Calculated properties

Task: estimate the HSE06 result for the neutral B interstitial in BiSnSe [P3m1] (24 atoms per supercell, pure elements as reference) (remark: doubtful: it includes the strain energy of another functional's geometry).
Answer: defect formation enthalpy ΔH_f 2.71 eV

Task: estimate the r2SCAN+rVV10 result for a neutral native In interstitial in In₈RhSc₂ [P4/mmm] (33 atoms per supercell, pure elements as reference).
Answer: defect formation enthalpy ΔH_f 2.21 eV

Task: estimate the r²SCAN result for a neutral He interstitial in MgRh4Al3 [P4/mmm] (32-atom cell, from the pure elements).
Answer: defect formation enthalpy ΔH_f 5.08 eV

Q: What does HSE06 give for a neutral C vacancy (next to 2 C) in YC₂ [C2/m] (24-atom cell, Y-rich growth conditions) (remark: doubtful: it includes the strain energy of another functional's geometry)?
A: The defect formation enthalpy ΔH_f is 0.98 eV.

Task: estimate the MACE-MPA-0 (machine-learned potential) result for a neutral Ti vacancy (next to 6 Al and 6 Ti) in Al₃CuTi₂ [P3m1] (24 atoms per supercell, pure elements as reference).
Answer: defect formation enthalpy ΔH_f 2.06 eV

Q: What does HSE06+D3(BJ) give for a neutral S-on-Se antisite (site 3 of 3) in Hf3ZrS5Se3 [P3m1] (36-atom cell, from the pure elements) (remark: doubtful: it includes the strain energy of another functional's geometry)?
A: The defect formation enthalpy ΔH_f is -0.42 eV.

Task: estimate the N12 result for the neutral Cu interstitial in ZnCdMg₄Se₆ [P2/m] (48 atoms per supercell, pure elements as reference) (remark: doubtful: it includes the strain energy of another functional's geometry).
Answer: defect formation enthalpy ΔH_f 0.41 eV

Task: estimate the r²SCAN result for neutral Sb on the Ag site in ordered Rb₀.₅K₁.₅AgSb [Pm] (32 atoms per supercell, pure elements as reference) (remark: doubtful).
Answer: defect formation enthalpy ΔH_f 0.63 eV

Q: What does HSE06 give for the neutral O interstitial in FeMg₂BaH₈ [P3̄m1] (36 atoms per supercell, pure elements as reference)?
A: The defect formation enthalpy ΔH_f is -3.47 eV.

Task: estimate the SevenNet-l3i5 (machine-learned potential) result for a neutral H interstitial in MnFeNi2 [P4/mmm] (32-atom cell, from the pure elements).
Answer: defect formation enthalpy ΔH_f 0.05 eV

Q: What does SevenNet-0 (machine-learned potential) give for a neutral Pd vacancy (site 4 of 5) in In₃Pd₁₂W [P4/mmm] (32 atoms per supercell, pure elements as reference)?
A: The defect formation enthalpy ΔH_f is 1.67 eV.

Q: What does r2SCAN+D3(BJ) give for a neutral Ba vacancy in Lu₂Ba₂O₅ [Ima2] (36 atoms per supercell, pure elements as reference)?
A: The defect formation enthalpy ΔH_f is 8.34 eV.